1. Pt2GeSi (space group Pmc21), (010) surface, 18.2 Å film: DFT-PBE mean NN distance 2.429 Å, vertical distance between the film's topmost and bottommost nuclei 16.80 Å, minimum nearest-neighbour distance 2.342 Å
2. ZrPtSi<sub>2</sub>(010) surface (space group Pmc2<sub>1</sub>, orthorhombic), 13.9 Å film: DFT-PBE (remark: doubtful: it includes the strain energy of another functional's geometry) specific surface energy 2.32 J/m2
3. ordered InSe<sub>0.75</sub>S<sub>0.25</sub> (space group Pmn2<sub>1</sub>, orthorhombic), freestanding sheet, 2 layers: PBE+D3(BJ) electron effective mass m* 0.17 m₀
4. polar orthorhombic zirconia: DFT-PBE (remark: doubtful: it includes the strain energy of another functional's geometry) formation energy per atom -3.41 eV/atom [experiment: ZrO2 (monoclinic, P21/c): formation enthalpy -3.8023 eV/atom (298 K)]
5. ScBi<sub>3</sub>O<sub>4</sub>S<sub>2</sub> (space group Amm2, orthorhombic): DFT-PBEsol hole eff. mass (directional harmonic avg.) 0.557 m₀
6. Pt<sub>3</sub>PdGeSi<sub>3</sub> (space group Pm, monoclinic), neutral Si monovacancy (next to 2 Pd, 4 Pt and 2 Si), 32-atom cell, from the pure elements: DFT-PBEsol formation energy 1.32 eV
7. In<sub>4</sub>AlGaAs<sub>6</sub>(010) surface (space group Cm, monoclinic), 18.9 Å film: PBE+D3(BJ) (remark: doubtful: it includes the strain energy of another functional's geometry) specific surface energy 0.70 J/m2
8. tetragonal rutile vanadium dioxide: DFT (LDA) electronic DOS in a window of about ±0.4 eV centered on the Fermi energy 0.567 states/eV per atom, spin polarization around the Fermi energy 74.69 %, largest on-site spin moment 1.129 μB
9. TaMoS<sub>2</sub>Se<sub>2</sub> (space group P-6m2, hexagonal), substitutional As impurity at the S site, 1 in 8: DFT-r2SCAN electronic DOS in a window of about ±0.4 eV centered on the Fermi energy 0.432 states/eV per atom
10. orthorhombic MoTi3CN(010) (space group Imm2, No. 44), film 8.4 angstroms in thickness: PBE+rVV10L workfunction 3.73 eV
11. ordered Zr<sub>0.5</sub>Ti<sub>0.5</sub>Si<sub>2</sub>(110) surface (space group F222, orthorhombic), 4.2 Å film: DFT (LDA) (remark: doubtful) electronic DOS in a window of about ±0.2 eV centered on the Fermi energy 0.454 states/eV per atom
12. WMoSTe3 (space group C2/m), sheet, 1 layer: DFT-r2SCAN (remark: doubtful) E<sub>vac</sub> − E<sub>CBM</sub> 3.58 eV
13. FeNiSi<sub>4</sub>(11-20) surface (space group R-3m, rhombohedral), 7.6 Å film: DFT (LDA) (remark: doubtful) workfunction 4.99 eV
14. ordered Hf<sub>0.5</sub>Ti<sub>0.5</sub>B(100) surface (space group Pmn2<sub>1</sub>, orthorhombic), 7.8 Å film: DFT-PBEsol electronic DOS in a window of about ±0.2 eV centered on the Fermi energy 0.575 states/eV per atom
15. orthorhombic SrCuO<sub>2</sub>(001) surface, 6.0 Å film: DFT-PBE electronic DOS in a window of about ±0.2 eV centered on the Fermi energy 0.727 states/eV per atom
16. Bi<sub>3</sub>SbTe<sub>6</sub> (space group Cm, monoclinic), freestanding sheet, 2 layers: DFT-HSE06 calculated smallest valence-to-conduction band gap at the same k-point 0.818 eV
17. TaWSe<sub>4</sub> (space group Cm, monoclinic), freestanding sheet, 2 layers: r2SCAN+rVV10 workfunction 5.54 eV
18. WVO<sub>4</sub>(100) surface (space group Cmmm, orthorhombic), 6.6 Å film: DFT-r2SCAN (remark: not the ground state) workfunction 4.69 eV
19. wurtzite magnesium telluride(10-10) surface (space group P6<sub>3</sub>mc, hexagonal), 4.0 Å film: DFT (LDA) (remark: doubtful: it includes the strain energy of another functional's geometry) specific surface energy 0.38 J/m2
20. L10 NiPd (space group P4/mmm): DFT-PBEsol atomic volume 12.6 Å^3/atom
21. ordered W<sub>0.5</sub>Mo<sub>0.5</sub>SeS (space group P3m1, trigonal), substitutional Bi impurity at the Se site (next to 3 W), 1 in 8: DFT-PBE (remark: doubtful: the moment doesn't fit the electron count, so bands are partly filled on this k-mesh) total magnetization of the cell 0.622 μB, largest on-site spin moment 0.177 μB
22. zinc-blende gallium arsenide(110) surface (space group F-43m, cubic), 4.0 Å film: HSE06@PBE E<sub>vac</sub> − E<sub>CBM</sub> 3.42 eV [experiment: electron affinity 4.07 eV (single crystal, (110) face, photoelectric threshold minus gap)]
23. HgSiN<sub>2</sub> (space group R3m, rhombohedral), substitutional In impurity at the Si site, 1 in 7: DFT-PBEsol substitutional energy 1.21 eV
24. orthorhombic ReMo3Se8 (space group Pmm2, No. 25), In_{Mo} (site 1 of 3), 1-in-6 replacement: vdW-DF-cx electronic DOS in a window of about ±0.4 eV centered on the Fermi energy 0.551 states/eV per atom
25. ordered In<sub>0.5</sub>Ga<sub>0.5</sub>Se<sub>0.5</sub>Te<sub>0.5</sub> (space group P-6m2, hexagonal): PBE+D3 calculated E<sub>LUMO</sub> − E<sub>HOMO</sub> 0.000 eV
26. zirconium carbosulfide MAX phase, neutral S monovacancy, 32-atom cell: DFT (LDA) electronic DOS in a window of about ±0.4 eV centered on the Fermi energy 0.283 states/eV per atom
27. Ga4AlPAs4 (space group P1), neutral As vacancy (site 1 of 4), 30-atom cell: DFT-PBE (remark: doubtful: the moment doesn't fit the electron count, so bands are partly filled on this k-mesh) total magnetization of the cell 0.778 μB, largest on-site spin moment 0.050 μB
28. LiAlSn<sub>2</sub>O<sub>6</sub> (space group R3, rhombohedral), neutral Li antisite on the Sn site (site 1 of 2), 40-atom cell, from the pure elements: DFT-PBEsol formation energy 5.78 eV
29. γ-CuTi-type TiAg: DFT-r2SCAN electronic DOS in a window of about ±0.2 eV centered on the Fermi energy 0.383 states/eV per atom, average Fermi velocity 4.662 10⁵ m/s
30. ordered Al<sub>0.5</sub>In<sub>1.5</sub>PO<sub>5</sub> (space group P1, triclinic): DFT-PBEsol (remark: doubtful) hole eff. mass (directional harmonic avg.) 2.739 m₀
31. Cs3HF2 (space group Immm): DFT-r2SCAN cell length a 4.310 Å, b lattice parameter 6.108 Å, c-axis lattice parameter 12.99 Å, crystallographic density D<sub>x</sub> 4.250 g/cm³, mean NN distance 3.013 Å, minimum nearest-neighbour distance 2.994 Å
32. Ru (space group Fm-3m): AM05 calculated energy band gap 0.00 eV [experiment: Ru (phase not stated): band gap 0 eV (a metal, no gap)]